At the r²SCAN+rVV10 level, monoclinic C11H11FO2 in #4 shows an electron effective mass of 8.20 m_e.